Computed values

Q: What does PBEsol give for the band of the antisymmetric Si-C stretch of CH3 bonded to Si (mixed with the motion of the slab's own bonds; rock of CH3 bonded to Si; 2 modes per cell) at the reacting site before the step O-SiMe3* + ZrCl4 → O-ZrCl3* + SiMe3Cl (earlier: SiMe3(NMe2) binds at O-H and loses NMe2 as HNMe2) on hydroxylated (101) face of α-cristobalite SiO2 with 4.9 OH nm⁻² present as single silanols (1.6 nm² cell) (remark: such values missed their lab check in r2SCAN+rVV10; less sure, as it couples to atoms that were held)?
A: The ω_harm (intensity-weighted mean) is 671 cm^-1.